Task: estimate the RPBE//rev-vdW-DF2 result for the reaction AlH(CH3)2* → AlH(CH3)* + CH3* on Al-terminated RuAl(100) precovered with 2.5 acac per nm² (1.61 nm² cell, acac: acetylacetonate) (remark: the layer rearranges into a higher form than its reference, and a lower one may exist).
Answer: activation barrier relative to the adsorbed reactant 1.08 eV, reverse E_a relative to isolated adsorbed products 1.77 eV and transition-state energy relative to the gas-phase reactant 0.59 eV

Q: What does LAK on r2SCAN geometries give for an O atom (bonded to 1 In and 3 Zn; 3.03 Å from the defect) at an O vacancy holding one H (charge -1; as H on metal; the missing O was bonded to 1 In and 3 Zn; nearest metals Zn at 1.5 Å, Zn at 1.9 Å, In at 2.2 Å, Zn at 2.7 Å and Zn at 2.9 Å) in amorphous oxide of In and Zn in the atomic ratio 1:3 (remark: such values missed their lab check; a learned potential made the glass; it may ionize in a larger cell; metals trap two of the electrons, and in HSE06 such forms are almost never as stable as charge +1; the sign means little, as η is near 1)?
A: The nuclear quadrupole coupling constant C_Q of ¹⁷O is -2.79 MHz.

Task: estimate the HSE06 on r2SCAN geometries result for a Zn atom (bonded to 4 O; 3.07 Å from the defect) at an O vacancy holding one H (charge -1; as H on metal; the missing O was bonded to 2 In and 1 Ga; nearest metals In at 1.6 Å, Ga at 2.4 Å, In at 2.4 Å, Ga at 2.8 Å and Zn at 3.1 Å) in amorphous mixed oxide of indium, gallium and zinc in the atomic proportions 2:3:1 (remark: such values missed their lab check; a learned potential made the glass; metals trap two of the electrons, and in HSE06 such forms are almost never as stable as charge +1).
Answer: electric quadrupole interaction constant C_Q(⁶⁷Zn) 31.8 MHz

Q: What does r2SCAN+rVV10 give for the band of the bend of OH bonded to Si (mixed with the motion of the slab's own bonds; the lower in wavenumber of 2 such; one mode per cell) at the reacting site before the step O-H* + SiPh(OMe)3 → O-SiPh(OMe)2* + MeOH on amorphous SiO2 with 4.1 OH per nm² (1.5 nm² cell) (remark: not checked against measurements; one small patch, and a learned potential made the glass; less sure, as it couples to atoms that were held)?
A: The IR intensity per cell from the dynamic dipole normal to the surface is 20 km/mol.

Task: estimate the r²SCAN result for a Ga atom (bonded to 4 O at 1.85 to 1.91 Å) in amorphous In-Ga-Zn oxide (In:Ga:Zn = 3:2:1) (defect-free, quenched sample 6) (remark: such values missed their lab check; a learned potential made the glass).
Answer: C_Q(⁷¹Ga) 18.7 MHz and electric field gradient asymmetry parameter 0.63

Q: What does r²SCAN give for Hf migration by the vacancy mechanism in zinc-blende AlAs (space group F-43m) (path: the lowest for long-range travel, on Al's site, paired with a vacancy of Al, charge -2) (remark: it may have changed its form; not checked against measurements)?
A: The diffusion barrier with +2% equibiaxial strain applied in the (001) plane (most favourable orientation) is 1.718 eV.

Task: estimate the RPBE//rev-vdW-DF2 result for the dissociation of adsorbed H2O2 into 2 adsorbed OH on Mo(110) with 12.5 preadsorbed CO per nm² (1.12 nm² of surface per periodic cell) (remark: not checked against measurements).
Answer: reaction energy for separately adsorbed reactants and products -4.22 eV

Task: estimate the CCSD(T)//ωB97X-D3(BJ) result for the gas-phase dissociative ionization e⁻ + SiCl2(OtBu) → SiCl(OtBu) + Cl⁺ + 2 e⁻ (remark: not checked against measurements).
Answer: thermochemical threshold at 0 K 15.59 eV